DFT results

According to r2SCAN+U, SrMnO4 (strontium manganate(VI)) (P2_1/c) has a B/G ratio of 2.16, a longitudinal speed of sound of 4.93 km/s, a transverse sound velocity of 2.64 km/s, a v_m of 2.95 km/s, a T_Debye of 362 K and a κ_min of 0.97 W/m-K.